Simulation summary

r2SCAN molecular dynamics run on initially clean asymmetric-dimer Si(100)-p(2×2) with HF added to a coverage of 5.1 × 10¹⁴ cm⁻², recoil ejection of H from the surface, outermost H coordinated to 1 Si of the surface, one run after a 3.707 eV kick straight out along the normal, lateral cell area 1.18 nm², 0 K finished: increase in potential energy at t = 2.14 fs = 1.14 eV, increase in potential energy at t = 4.98 fs = 2.55 eV, increase in potential energy at t = 9.32 fs = 3.15 eV, increase in potential energy at t = 15.59 fs = 3.40 eV